tetragonal Lu2Cu2S5 (P4_2/m) (on the lattice of La2Cu2S5) was studied in r²SCAN, where its electronic density of states near the Fermi level (within about 0.4 eV) equals 0.335 states/eV per atom.
Within PBEsol, orthorhombic Nb15Cr (Cmmm) is found to have an electronic density of states near the Fermi level (within about 0.4 eV) of 1.335 states/eV per atom.
Within r²SCAN, W6CoPtNi4 (Amm2) (-1.5% biaxial strain in the (100) plane) is found to have an electronic density of states near the Fermi level (within about 0.4 eV) of 0.739 states/eV per atom, an energy difference ΔE with respect to the unstrained lattice of 12.10 meV/atom and a mean in-plane stress σ∥ (positive = tensile) of -9.807 GPa.
ZrCr2Pd9 (P4/mmm) was studied in TASK, where its electronic density of states near the Fermi level (within about 0.4 eV) equals 0.838 states/eV per atom, its electron spin polarization in an energy window around EF equals 40.68 % and its maximum local spin moment equals 3.770 Bohr magnetons.
orthorhombic Hf2ZrScNb4 (Cmm2) (Cmm2 order with 0% unlike pairs) was studied in PBEsol, where its electronic density of states near the Fermi level (within about 0.4 eV) equals 1.453 states/eV per atom.
monoclinic C26H12Cl4GaSe14 (P2_1/m) was studied in PBEsol+D3(BJ) (remark: doubtful: the average over energy may be far from the value at the Fermi level itself, and can even change the other way), where its electronic density of states near the Fermi level (within about 0.4 eV) equals 0.055 states/eV per atom.
Within HSE06, monoclinic Rh2Ni4In7Sn (Pm) (on the lattice of Rh2Pt4In7Sn) is found to have an electronic density of states near the Fermi level (within about 0.4 eV) of 0.425 states/eV per atom.
Within PBEsol, tetragonal Sn3CGe2 (P-4m2) (-0.75% uniaxial strain along [001]) is found to have an electronic density of states near the Fermi level (within about 0.4 eV) of 0.166 states/eV per atom, an energy difference ΔE with respect to the unstrained lattice of 0.318 meV/atom and a σ_uniaxial (tensile > 0) of -0.501 GPa.
monoclinic Hf2Ta6SiGe3 (C2) was studied in r²SCAN, where its electronic density of states near the Fermi level (within about 0.4 eV) equals 0.525 states/eV per atom.
Within r2SCAN+D3(BJ), SbTeSe4 (P2/m) is found to have an electronic density of states near the Fermi level (within about 0.4 eV) of 0.344 states/eV per atom.
AgAuCu4 (C2/m) (-1% uniaxial strain along [010]) was studied in r²SCAN, where its electronic density of states near the Fermi level (within about 0.4 eV) equals 0.267 states/eV per atom, its energy difference ΔE with respect to the unstrained lattice equals 0.271 meV/atom and its σ_uniaxial (tensile > 0) equals -0.498 GPa.
Within LDA, monoclinic La4Li4SiGe3 (C2) is found to have an electronic density of states near the Fermi level (within about 0.4 eV) of 0.838 states/eV per atom.